excess fluorine atom in a-Ta4N5, in one cell, at the highest saddle of the easiest endless path, with nearby atoms Ta 2.18, Ta 2.21, N 2.29, N 2.42, N 2.43 Å away, without zero-point energy by DFT (r2SCAN) (remark: not checked against measurements; for H in metallic glasses such barriers are mostly above the measured ones; a learned potential made the glass) -> activation energy for permeation per atom relative to F2 gas -1.21 eV
adsorbate-free Ru(0001), F atom (bonded to C; one of 3 alike) of intact adsorbed CF3, θ = 0.99 nm⁻² by RPBE ΔSCF on r2SCAN+rVV10 geometries (remark: its lab check passed, but had no case like this) -> F 1s core-level binding energy (CLBE, Fermi-level reference, aligned to one measured peak) 685.78 eV
reaction RhO(chd)* → Rh(chd)* + O* on Rh(211), chd: 1,3-cyclohexadiene by RPBE//rev-vdW-DF2 (remark: this method puts whole depositions too far uphill) -> reaction energy with each species adsorbed separately -0.47 eV
native oxide of Co metal (wurtzite CoO(0001) model, 5.7 bridging OH groups per nm²), reaction O-H* + HfCp(OMe)3 → O-Hf(C5H5)(OMe)2* + MeOH (HfCp(OMe)3 = (cyclopentadienyl)trimethoxohafnium), at a gas pressure of 10 Pa, in a 1.40 nm² simulation cell by transition-state theory on HSE06-D3(BJ)//r2SCAN+rVV10 (remark: r2SCAN+rVV10 missed its lab check on sticking probabilities; includes a rearrangement of the surface) -> Arrhenius activation energy of the reaction from the adsorbed state at 250 °C 0.23 eV, log10 k_fwd (k_fwd in s⁻¹, adsorbed reactant) at 250 °C 12.2
non-crystalline In–Ga–Zn oxide with [In]:[Ga]:[Zn] = 1:4:1, O atom (bonded to 1 In and 2 Ga; 2.59 Å from the defect) at an O vacancy holding one H (charge +1; as H on metal; the missing O was bonded to 3 Ga; nearest metals Ga at 1.8 Å, Ga at 2.3 Å, Ga at 2.8 Å, Ga at 3.0 Å and Ga at 3.1 Å) by DFT (r2SCAN) (remark: not checked against measurements; a learned potential made the glass; without the cell's charged background, about 0.2 eV higher per unit of positive charge; with the core hole its sign may differ) -> O 1s binding energy shift without final-state effects, relative to the O average in the defect-free film -0.20 eV, initial-state ΔBE(O 1s) vs. the same atom without the defect -0.01 eV
pair of bare Ru(0001) and, as its reference, amorphous SiO2 with 4.1 OH/nm², initial uptake of tetrakis(dimethylamido)zirconium with no inhibitor, precursor partial pressure 10 Pa by transition-state theory on r2SCAN+rVV10 (no better than guessing on published processes) (remark: this method missed its lab check on sticking probabilities; first steps on ideal surfaces, not a film's selectivity; one patch of a glass that a learned potential made; the slab has a lower form; this approach missed its lab check on selectivity; uptake on Ru(0001) may be too high; uptake on SiO2 may be too high) -> log10 of the ratio of the uptake rate on Ru(0001) to that on SiO2 at 150 °C 0.0, log10 of the ratio of the uptake rate on Ru(0001) to that on SiO2 at 250 °C 0.0, log10 of the ratio of the uptake rate on Ru(0001) to that on SiO2 at 350 °C 0.0
non-crystalline In–Ga–Zn oxide with [In]:[Ga]:[Zn] = 5:1:3, Zn atom (bonded to 4 O; 3.81 Å from the defect) at interstitial H (charge +1; as a hydroxyl; nearest metals Zn at 2.3 Å, Zn at 2.6 Å, In at 2.6 Å, In at 2.6 Å and Ga at 2.8 Å) by DFT (r2SCAN) (remark: not checked against measurements; a learned potential made the glass; without the cell's charged background, about 0.2 eV higher per unit of positive charge; with the core hole its sign may differ) -> Zn 1s binding energy shift without final-state effects, relative to the Zn average in the defect-free film 0.11 eV, initial-state ΔBE(Zn 1s) vs. the same atom without the defect -0.08 eV
NH2⁻ + MoO2Cl fragmentation channel in DEA to gaseous MoO2Cl(NH2) by r2SCAN-D4//ωB97X-D3(BJ) (remark: not checked against measurements) -> thermochemical onset at 0 K 3.39 eV